Compound, Symmetry, Method, Result
Ca4RhPd, C2/c, r2SCAN, resistivity–mean free path product along the worst axis 36.6 ×10⁻¹⁶ Ω m²
orthorhombic GaZn5Ir6, Immm, r2SCAN, resistivity–mean free path product along the worst axis 8.76 ×10⁻¹⁶ Ω m²
orthorhombic Sr2BaGe4, Immm, r2SCAN, resistivity–mean free path product along the worst axis 60.1 ×10⁻¹⁶ Ω m²
YRu4P2, P42/mnm, r2SCAN, resistivity–mean free path product along the worst axis 18.2 ×10⁻¹⁶ Ω m²
tetragonal Cd4ZrMg3, P4/mmm, r2SCAN, resistivity–mean free path product along the worst axis 22.0 ×10⁻¹⁶ Ω m²
tetragonal Cr2MoV, P4/mmm, r2SCAN, resistivity–mean free path product along the worst axis 9.45 ×10⁻¹⁶ Ω m²; charge-current spin polarization P_j -24 %
hexagonal Sn2In3PdBa3, P-62m, r2SCAN, resistivity–mean free path product along the worst axis 36.9 ×10⁻¹⁶ Ω m²
Sc8CSe4S3, R-3m, r2SCAN, resistivity–mean free path product along the worst axis 38.4 ×10⁻¹⁶ Ω m²